| Crystal | System | Method | Remark | Result |
|---|---|---|---|---|
| surface decomposition of SiClI2* to SiI2* + Cl* on the Si termination of tetragonal-phase MoSi2(112) | - | rev-vdW-DF2 | this method missed its lab check; the saddle is mainly another motion than the bond's breaking | activation energy from the adsorbed reactant 0.20 eV |
| surface reaction SiCl3CH2CHCH2* → SiCl2CH2CHCH2* + Cl* on the Si-terminated IrSi(011) surface (axes b < a < c) | - | optB88-vdW//rev-vdW-DF2 | the same calculation in rev-vdW-DF2 missed its lab check | activation energy from the adsorbed reactant 0.98 eV; ETS − E(gas-phase reactant) -0.31 eV |
| reaction Mo((CH3)3CN)2(N(CH3)2)2* → Mo((CH3)3CN)2(CH3NCH2)(N(CH3)2)* + H* on Mo(110) precovered with 4.6 O per nm² | cell cross-section 1.75 nm^2 | RPBE//rev-vdW-DF2 | the reactant is unbound in this method, so this means little | activation energy from the adsorbed reactant 0.50 eV |
| SiCl3CH3* → CH3* + SiCl3* on Ru(0001) | - | rev-vdW-DF2 | this method missed its lab check; further bonds break past the saddle | activation energy from the adsorbed reactant 0.47 eV; ETS − E(gas-phase reactant) -0.19 eV |
| H loss from adsorbed C2H2 to give CHC* and H* on Al/Ni-terminated NiAl(110) with 12.8 atoms/nm² of predeposited Al | cell cross-section 0.94 nm^2 | optB88-vdW//rev-vdW-DF2 | the same calculation in rev-vdW-DF2 missed its lab check on clean surfaces' barriers; the barrier may be too high, as the path starts above the reactants' lowest state | activation energy from the adsorbed reactant 1.46 eV; ETS − E(gas-phase reactant) -0.46 eV; ΔΔE_TS (covered − clean, each vs. gas phase) 0.14 eV |
| SiFN(CH3)2* → N(CH3)2* + SiF* on the Si-terminated C49-TiSi2(021) surface (a < c < b) | - | rev-vdW-DF2 | this method missed its lab check | activation energy from the adsorbed reactant 0.24 eV |
| *Mo(NH2)(CO)3 → *Mo(NH2)(CO)2 + *CO on β-Mo2N(001) (Mo/N-terminated) | - | r2SCAN+rVV10//rev-vdW-DF2 | the same calculation in rev-vdW-DF2 missed its lab check | activation energy from the adsorbed reactant 0.21 eV |
| reaction Ir(MeCp)(chd)* → Ir(cyclo[CH2CHCHCHCHCH])(MeCp)* + H* on Ir(111) precovered with 5.6 NH per nm² | 1.61 nm² cell, chd: 1,3-cyclohexadiene | rev-vdW-DF2 | this method missed its lab check on clean surfaces' barriers; the layer has a lower arrangement that the search missed; the search may have missed a lower arrangement of the layer | activation energy from the adsorbed reactant 1.21 eV; ETS − E(gas-phase reactant) 0.23 eV |
| loss of one H atom from adsorbed Ta(C2H5)(CH3)3Cl to the surface, forming Ta(C2H4)(CH3)3Cl* and H*, on Al-terminated Al3Ta(110) | - | RPBE//rev-vdW-DF2 | the barrier may be far too high, as the path may not begin at the reactant's lowest pose; further bonds break past the saddle | activation energy from the adsorbed reactant 0.88 eV |
| the reaction SiHCl* → SiCl* + H* on Si-terminated TaSi2(10-12) | - | RPBE//rev-vdW-DF2 | - | activation energy from the adsorbed reactant 0.01 eV |
| splitting of Ir(PF3)4* into Ir(PF3)3* + PF3* on the mixed aluminum/iridium-terminated IrAl(110) surface | - | r2SCAN+rVV10//rev-vdW-DF2 | the same calculation in rev-vdW-DF2 missed its lab check; the saddle is mainly another motion than the bond's breaking | activation energy from the adsorbed reactant 0.05 eV |
| the reaction MoOCl4* → MoCl4* + O* on Si-terminated Mo5Si3(110) | - | r2SCAN+rVV10//rev-vdW-DF2 | the same calculation in rev-vdW-DF2 missed its lab check; it probably has a faster way to split; further bonds break past the saddle | activation energy from the adsorbed reactant 0.31 eV; ETS − E(gas-phase reactant) -3.52 eV |
| cyclo[C(CHC)CCHCHCH](ads) → CCHCHCHCCHC(ads) on Rh(211) | - | RPBE//rev-vdW-DF2 | - | activation energy from the adsorbed reactant 0.99 eV |
| the reaction H2* → 2 H* on Al-terminated RuAl(100) | - | optB88-vdW//rev-vdW-DF2 | the same calculation in rev-vdW-DF2 missed its lab check | activation energy from the adsorbed reactant 0.91 eV; ETS − E(gas-phase reactant) 0.86 eV |
| H elimination from adsorbed cyclo[CCHCHCHCHCH] to adsorbed cyclo[CCCHCHCHCH] plus adsorbed H on the Al-terminated Al3Ti(110) surface | - | RPBE//rev-vdW-DF2 | - | activation energy from the adsorbed reactant 1.17 eV |
| the reaction AlH(Me-amd)* → Al(Me-amd)* + H* on Al/Rh-terminated RhAl(110) | Me-amd: N,N'-dimethylacetamidinate | RPBE//rev-vdW-DF2 | - | activation energy from the adsorbed reactant 0.06 eV |